Computed values

## 21H-SiC
r2SCAN meta-GGA results
computed minimum vertical band gap: 3.130 eV
measured: SiC (cubic, F-43m): smallest direct gap 6.0 eV (300 K)

## Au₃Ni₁₂Co (P4/mmm, No. 123)
PET-OMat-S (machine-learned potential) results
formation energy: 0.06 eV/atom

## Zn₃Hg₂MgCaS₇ (Cm, No. 8), at a pressure of 1 GPa
PET-MAD-S 1.6 (machine-learned potential) results
cell volume per atom: 22.8 A^3/atom

## TaW7 (Cmmm)
r2SCAN meta-GGA results
cell volume per atom: 16.1 A^3/atom

## CuSnBaSe₃ (P2₁/m, No. 11), ε_biax = +1% in the (010) plane
MACE-MPA-0 (machine-learned potential) results
cell volume per atom: 28.8 A^3/atom

## C₂H₁₂Ga₂N₂ (P2₁/c, No. 14)
r2SCAN+D3(BJ) results
remark: doubtful
electron effective mass: 1.13 m_0

## Sn₄Cu₂Au (R-3m, No. 166)
BEEF-vdW results
remark: doubtful: it includes the strain energy of another functional's geometry
formation energy: 0.00 eV/atom

## SnAg₃Pt₄ (I4/mmm, No. 139)
DFT (PBEsol) results
589 nm reflectivity: 57.30 %
refractive index at 589 nm: 2.571
optical constant k at λ = 589 nm: 3.366
optical constant k at λ = 193 nm: 1.698

## Mo₂Cr₄W (R-3m, No. 166)
vdW-DF-C09 results
computed band gap: 0.00 eV

## CBrN (Pmmn, No. 59), ε_biax = -1.6% in the (010) plane
HSE06+D3 results
lattice parameter along the a axis: 4.076 angstrom
b-axis lattice constant: 6.131 angstrom
length of lattice vector c: 5.648 angstrom
mass per unit volume: 2.492 g cm⁻³
nearest-neighbor distance averaged over all atoms: 1.363 angstrom
minimum first-shell distance around N: 1.156 angstrom
measured: unstrained CBrN (Pmmn): density 2.015 g/cm³ (293 K)

## YAlCl6 (C2), +2% biaxial strain in the (001) plane
r2SCAN+D3(BJ) results
computed band gap: 4.96 eV

## WHfSiGe (P2₁/m, No. 11), constrained to the HfTiSiGe lattice
optB88-vdW results
computed band gap: 0.00 eV